Computed values

At the r²SCAN+rVV10 level, La2YSb2 (P4/mbm) shows an elastic stiffness constant C<sub>11</sub> of 89.9 GPa, an elastic stiffness constant C<sub>12</sub> of 50.8 GPa, an elastic stiffness constant C<sub>13</sub> of 42.1 GPa, an elastic stiffness constant C<sub>33</sub> of 100 GPa, an elastic stiffness constant C<sub>44</sub> of 44.8 GPa and an elastic stiffness constant C<sub>66</sub> of 32.8 GPa.
At the DFT (r2SCAN) level, triclinic K<sub>2</sub>ZnN<sub>4</sub>H<sub>8</sub> (P-1, #2) shows an elastic stiffness constant C<sub>45</sub> of -4.3 GPa, an elastic stiffness constant C<sub>46</sub> of -1.5 GPa and an elastic stiffness constant C<sub>56</sub> of 0.5 GPa.
At the DFT (r2SCAN) level, hexagonal Ni<sub>12</sub>Hf<sub>2</sub>P<sub>7</sub> (P-6, #174) shows an elastic stiffness constant C<sub>11</sub> of 320 GPa, an elastic stiffness constant C<sub>12</sub> of 171 GPa, an elastic stiffness constant C<sub>13</sub> of 151 GPa, an elastic stiffness constant C<sub>33</sub> of 306 GPa and an elastic stiffness constant C<sub>44</sub> of 81.6 GPa.
According to DFT (r2SCAN), monoclinic NbTi<sub>5</sub>N<sub>6</sub> (C2/m, #12) has an elastic stiffness constant C<sub>44</sub> of 219 GPa, an elastic stiffness constant C<sub>55</sub> of 217 GPa, an elastic stiffness constant C<sub>66</sub> of 188 GPa, an elastic stiffness constant C<sub>15</sub> of -41.5 GPa, an elastic stiffness constant C<sub>25</sub> of 40.2 GPa and an elastic stiffness constant C<sub>35</sub> of 0.6 GPa.